Simulation summary

Crystal; Space group; Case; Functional; Remark; Result
CsKH2; R-3m; Ba substituting for Cs, 1 in 7; DFT-PBEsol; doubtful: the k-mesh, or the interpolation on it, may be too coarse; "net spin magnetisation per cell 0.406 Bohr magnetons; maximum local spin moment 0.043 Bohr magnetons"
PbCa2F6; P-3m1; (10-10) surface, 13.7 Å film; DFT-PBEsol; -; calculated minimum vertical band gap 4.858 eV